Task: estimate the rev-vdW-DF2 result for the surface step CH2CH* + O* → C2H2* + OH* on the (111) face of nickel.
Answer: C–H distance in the transition state, breaking bond 1.41 angstrom, r(H···O) of the newly forming bond in the transition structure 1.31 angstrom, imaginary frequency of the transition state (magnitude, rigid slab) 1541 cm^-1, net QTAIM charge on the adsorbate in the transition state -1.17 e and E_ZPE(TS) − E_ZPE(IS) -0.15 eV

Task: estimate the rev-vdW-DF2 result for the reaction Ru(cymene)(chd)* → Ru(cyclo[C(C(CH3)2)CHCHC(CH3)CHCH])(chd)* + H* on Ru(0001) precovered with 5.7 NH per nm² (1.59 nm² cell, chd: 1,3-cyclohexadiene, cymene: p-cymene) (remark: the barrier may be too high, as the path starts above the reactants' lowest state).
Answer: C–H distance in the transition state, breaking bond 1.50 angstrom, imaginary frequency of the transition state (magnitude, rigid slab) 895 cm^-1, net QTAIM charge on the adsorbate in the transition state -0.37 e and E_ZPE(TS) − E_ZPE(IS) -0.26 eV

Task: estimate the rev-vdW-DF2 result for CH3CH2C(O)CHCCHC* dissociation to CH3CH2C(O)CHCCC* + H* at the (211) surface of iridium.
Answer: C–H distance in the transition state, breaking bond 1.53 angstrom, imaginary frequency of the transition state (magnitude, rigid slab) 941 cm^-1, net QTAIM charge on the adsorbate in the transition state -0.78 e and E_ZPE(TS) − E_ZPE(IS) -0.17 eV

Task: estimate the rev-vdW-DF2 result for HCHO* dissociation to HCO* + H* at the (110) surface of molybdenum.
Answer: C–H distance in the transition state, breaking bond 1.62 angstrom, imaginary frequency of the transition state (magnitude, rigid slab) 959 cm^-1, net QTAIM charge on the adsorbate in the transition state -1.17 e and E_ZPE(TS) − E_ZPE(IS) -0.13 eV

Task: estimate the rev-vdW-DF2 result for C2H6* → C2H5* + H* on the Al-terminated Al3Ti(110) surface.
Answer: C–H distance in the transition state, breaking bond 1.60 angstrom, imaginary frequency of the transition state (magnitude, rigid slab) 1242 cm^-1, net QTAIM charge on the adsorbate in the transition state -0.91 e and E_ZPE(TS) − E_ZPE(IS) -0.17 eV

Task: estimate the rev-vdW-DF2 result for the surface reaction CH2CHC_ads → CHCHC_ads + H_ads on NiSi(010) terminated by both Ni and Si atoms (axis convention b < a < c).
Answer: C–H distance in the transition state, breaking bond 1.73 angstrom, imaginary frequency of the transition state (magnitude, rigid slab) 835 cm^-1, net QTAIM charge on the adsorbate in the transition state -2.15 e and E_ZPE(TS) − E_ZPE(IS) -0.15 eV

Task: estimate the rev-vdW-DF2 result for CH2CH(ads) → CH2C(ads) + H(ads) on Ni-terminated δ-Ni2Si(100) (axes b < a < c).
Answer: C–H distance in the transition state, breaking bond 1.67 angstrom, imaginary frequency of the transition state (magnitude, rigid slab) 675 cm^-1, net QTAIM charge on the adsorbate in the transition state -0.85 e and E_ZPE(TS) − E_ZPE(IS) -0.17 eV

Q: What does rev-vdW-DF2 give for the surface dissociation step CH3CH(CH3)NC(CH3)NC(CH3)CH3* + * → CH3CH(CH3)NC(CH3)NC(CH2)CH3* + H* on Co/Si-terminated CoSi(100)?
A: The C–H distance in the transition state, breaking bond is 1.54 angstrom, the imaginary frequency of the transition state (magnitude, rigid slab) is 841 cm^-1, the net QTAIM charge on the adsorbate in the transition state is -0.86 e and the E_ZPE(TS) − E_ZPE(IS) is -0.11 eV.

Task: estimate the rev-vdW-DF2 result for the reaction C6H6* → cyclo[CCHCHCHCHCH]* + H* on Al-terminated γ-TiAl(110).
Answer: C–H distance in the transition state, breaking bond 1.45 angstrom, imaginary frequency of the transition state (magnitude, rigid slab) 1132 cm^-1, net QTAIM charge on the adsorbate in the transition state -0.79 e and E_ZPE(TS) − E_ZPE(IS) -0.21 eV

Task: estimate the rev-vdW-DF2 result for the reaction CH3O* → HCHO* + H* on Si/Ti-terminated C54-TiSi2(131) (axes a < b < c) (remark: the surface itself rearranges; the barrier may be too low, as DFT didn't follow the whole path).
Answer: C–H distance in the transition state, breaking bond 1.75 angstrom, imaginary frequency of the transition state (magnitude, rigid slab) 581 cm^-1, net QTAIM charge on the adsorbate in the transition state -1.09 e and E_ZPE(TS) − E_ZPE(IS) -0.17 eV

Task: estimate the rev-vdW-DF2 result for (CH3)2NNH2* dissociation to CH3N(CH2)NH2* + H* at the (111) surface of rhodium.
Answer: C–H distance in the transition state, breaking bond 1.45 angstrom, imaginary frequency of the transition state (magnitude, rigid slab) 891 cm^-1, net QTAIM charge on the adsorbate in the transition state 0.18 e and E_ZPE(TS) − E_ZPE(IS) -0.16 eV

Task: estimate the rev-vdW-DF2 result for CHCHCHCHC* dissociation to CHCCHCHC* + H* at the (110) surface of tungsten.
Answer: C–H distance in the transition state, breaking bond 1.42 angstrom, imaginary frequency of the transition state (magnitude, rigid slab) 578 cm^-1, net QTAIM charge on the adsorbate in the transition state -2.13 e and E_ZPE(TS) − E_ZPE(IS) -0.12 eV